Simulation summary

## AuPS2 [Cm]
r2SCAN results
r2SCAN band gap without spin-orbit coupling: 0.63 eV

## Mg8Ag [I4/mmm]
r2SCAN results
average volume per atom: 21.4 Å³/atom

## Ba2NiF6 [P-3m1]
r2SCAN+U shifted to the HSE06 gap results
direct absorption onset at α = 1 μm⁻¹: 6.71 eV
calculated absorption onset energy minus bandgap: 0.12 eV
direct absorption onset at α = 10 μm⁻¹: 8.12 eV
coefficient of direct absorption for 589 nm light: 0.00 per μm
ideal solar conversion efficiency of a 0.5 micron thick PV cell without phonon-assisted absorption: 0.0 %

## Sr2AsI [R-3m]
r2SCAN+rVV10 results
electron band mass: 0.42 m0

## RbLu(SeO3)2 [P63mc]
r2SCAN results
size of the Lu NMR quadrupolar coupling C_Q: 712 MHz
highest-frequency Lu NQR line: 153 MHz

## Li3Zr4F19 [P-1]
r2SCAN results
electron mass parallel to the a-axis: 18 m0

## ZnSnAsP [I212121]
r2SCAN shifted to the HSE06 gap results
static refractive index n(0): 3.32
electronic contribution to the dielectric constant: 11.0
index of refraction at 589 nm: 3.98
birefringence Δn at long wavelengths: 0.032
birefringence at 589 nm: 0.066
direct absorption onset at α = 1 μm⁻¹: 1.22 eV

## LaCo3SiB [P6/mmm]
r2SCAN results
ρλ figure of merit along the worst transport axis: 31.4 ×10⁻¹⁶ Ω m²